Calculated properties

[HSE06 (relaxed in HSE06)] one added water molecule (whole or as two hydroxyls) in amorphous In-Zn oxide (In:Zn = 5:1), at a site beside a void where it rests at charge 0 as two hydroxyls, with O bonded to In at 2.25 Å, In at 2.33 Å, In at 2.36 Å, and O bonded to In at 2.18 Å, In at 2.28 Å, In at 2.35 Å, Fermi level at the conduction band minimum, against water vapour (remark: a learned potential made the glass; not checked against measurements, and a related check on crystals missed; without dispersion; one site in one model): energy required to form the defect in charge state 0 = -1.34 eV
[ωB97M-V//ωB97X-D3(BJ)] the gas-phase dissociation Ta(NtBu)(NEtMe)3 → Ta(NEtMe)3 + NtBu (remark: not checked against measurements): bond strength (BDE, 0 K) = 6.19 eV
[DFT-HSE06] monoclinic hafnium(IV) oxide (P21/c, #14), Ta_Hf, spin-1/2 center with charge 0 and roughly C1 symmetry: summed spin population Σρ(Hf) = 0.07 electrons, summed spin population Σρ(O) = 0.24 electrons, summed spin population Σρ(Ta) = 0.69 electrons
[r2SCAN+rVV10] AlCl3/NiO(100) adsorption system with a bare substrate, adsorbed as the whole molecule, 0.73 per square nanometre (remark: not checked against measurements; no Hubbard U): E_ad referenced to 0.5 Al2Cl6 = -2.38 eV
[rev-vdW-DF2] the reaction CH3OH* → CH2OH* + H* on Mo(110) precovered with 2.3 (Cp) per nm², 1.75 nm² cell (remark: not checked against measurements): ΔE_rxn (species adsorbed separately) = -0.50 eV
[RPBE on r2SCAN+rVV10 geometries] one Sr atom on free-standing monolayer h-BN with a six-atom hole (one ring) whose 6 rim atoms each carry one H (remark: the same calculation in r2SCAN+rVV10 missed its lab check): binding energy at the most stable site, relative to the free atom (positive = bound) = -0.18 eV, penetration transition-state energy vs. free atom = 1.93 eV, energy at the most stable site relative to an adatom on the pristine sheet = 0.05 eV, ΔE_TS for passing through the sheet (ref. adatom on pristine sheet) = 1.80 eV
[ωB97M-V//ωB97X-D3(BJ)] gas-phase dissociative ionization e⁻ + i-C3F7CN → CF3CF(CF2)CN + F⁺ + 2 e⁻, parent molecule: heptafluoroisobutyronitrile: E_th (thermochemical, 0 K) = 22.74 eV
[RPBE ΔSCF on r2SCAN+rVV10 geometries] clean Rh(111), Si atom (in C2H6Si; bonded to 2 C, and to 3 Rh of the surface) of reacted SiMe3Cl (split into C2H6Si (on Rh), CH3 (on Rh) and Cl (on Rh)), areal coverage of 1.01 per square nanometer (remark: not checked against measurements; other products may be lower): Si 2p3/2 CLS (reference: Si bonded to 3 C and Cl in gaseous SiMe3Cl, adsorbate-free surface WF added) = -2.54 eV